{"compound": "trigonal W3VS7Se", "space_group": "P3m1", "system": "-1.2% biaxial strain in the (0001) plane", "method": "DFT (LDA)", "mean density of states in a window of roughly ±0.4 eV centred on E_F [states/eV per atom]": 0.218, "maximum atom-resolved spin moment [μ_B]": 0.000}
{"compound": "WO3", "space_group": "Pm-3m", "system": "+0.8% biaxial strain in the (001) plane", "lab value": "unstrained WO3 (P21/c): smallest direct gap = 3.5 eV (direct optical gap, photoelectrochemical)", "method": "HSE06@PBE", "calculated minimum direct energy gap [eV]": 3.160}
{"compound": "tetragonal KNa2SbCl6", "space_group": "P4/m", "method": "PET-MAD-S 1.6 (machine-learned potential)", "V/N [Å3/atom]": 30.8}
{"compound": "tetragonal ordered Ga0.5Al0.5P", "space_group": "P-4m2", "method": "DFT-PBEsol", "V/N [Å3/atom]": 20.3}
{"compound": "tetragonal NbNiSi2", "space_group": "I-4m2", "method": "DFT-PBE", "E_form [eV/atom]": -0.40}
{"compound": "monoclinic Pd3Cd3As2", "space_group": "Pm", "method": "DFT-PBE", "N(E_F) [states/eV per atom]": 0.436}
{"compound": "anatase HfO2", "system": "+1% biaxial strain in the (001) plane, other dimensions held", "lab value": "unstrained HfO2 (monoclinic, P21/c): band gap = 5.7 eV", "method": "DFT-PBEsol", "calculated bandgap [eV]": 4.30}
{"compound": "cubic ordered Sn0.625Ge0.375", "space_group": "P-43m", "method": "DFT-PBEsol", "mean density of states in a window of roughly ±0.2 eV centred on E_F [states/eV per atom]": 0.065, "G_Hill [GPa]": 27.31, "E_Hill [GPa]": 69.08, "elastic constant C11 [GPa]": 75.12, "elastic constant C12 [GPa]": 35.85, "elastic constant C44 [GPa]": 34.06}
{"compound": "rhombohedral BiSbTe3", "space_group": "R-3m", "system": "R-3m order with 33% unlike pairs", "method": "SevenNet-0+D3(BJ) (machine-learned potential)", "ΔE relative to the R-3m ordered structure (0% unlike pairs) [meV per atom]": 1.394}
{"compound": "monoclinic InGa4Al3N8", "space_group": "Cm", "system": "+2% uniaxial strain along [001]", "method": "DFT-r2SCAN", "CBM effective mass [m_0]": 0.21}
{"compound": "In4PAs3", "space_group": "Cmm2", "system": "+1.2% biaxial strain in the (100) plane", "method": "GFN1-xTB (tight binding)", "lowest zone-center optical phonon frequency (negative if imaginary) [1/cm]": 25.27}
{"compound": "monoclinic CoAl", "space_group": "C2/m", "system": "+1% biaxial strain in the (010) plane", "method": "DFT-PBE", "V/N [Å3/atom]": 12.3}
{"compound": "monoclinic YNbNiZn", "space_group": "Pm", "method": "DFT-PBE", "E_form [eV/atom]": -0.05}
{"compound": "cubic NbNiSi", "space_group": "F-43m", "method": "PET-OMat-S (machine-learned potential)", "V/N [Å3/atom]": 15.2}
{"compound": "BaAg2Pb", "space_group": "R-3m", "system": "on the lattice of BaAg2Ga", "method": "DFT-PBE", "mean density of states in a window of roughly ±0.2 eV centred on E_F [states/eV per atom]": 0.403, "Fermi-surface average of v_F [10⁵ m/s]": 6.973}
{"compound": "tetragonal Na2La2Ti3O10", "space_group": "I4/mmm", "method": "DFT-PBEsol", "CBM effective mass [m_0]": 0.58}